tetragonal Ni6AuCu2Sn3 (I4/mmm), neutral H interstitial (H_i), 24-atom host supercell by DFT-r2SCAN -> maximum displacement of a host atom from its unrelaxed position 0.215 Å
trigonal SrHfV2O8 (P-3m1), neutral vanadium interstitial, 36-atom host supercell by DFT-r2SCAN -> maximum displacement of a host atom from its unrelaxed position 0.840 Å
monoclinic GaB5P6 (Cm), neutral B antisite on the P site (BP) (site 2 of 6), 24-atom host supercell by DFT-r2SCAN -> maximum displacement of a host atom from its unrelaxed position 0.343 Å
tetragonal CaMo2Ge2C (P4/mmm), neutral Mo-site vacancy (VMo), 24-atom host supercell by DFT-r2SCAN -> maximum displacement of a host atom from its unrelaxed position 0.108 Å
trigonal Hf8Ga2C3N3 (P-3m1), neutral H interstitial (H_i), 48-atom host supercell by DFT-r2SCAN -> maximum displacement of a host atom from its unrelaxed position 0.311 Å
tetragonal Sr2Pd4Sn3As (P-4m2), neutral Sr interstitial (Sr_i), 30-atom host supercell by DFT-r2SCAN -> maximum displacement of a host atom from its unrelaxed position 2.512 Å
rhombohedral In3Ga4As7 (R3), neutral In interstitial (In_i), 28-atom host supercell by DFT-r2SCAN -> maximum displacement of a host atom from its unrelaxed position 2.513 Å
tetragonal Mg4In4Sn (I4/mmm), neutral Mg interstitial (Mg_i), 27-atom host supercell by DFT-r2SCAN -> maximum displacement of a host atom from its unrelaxed position 0.705 Å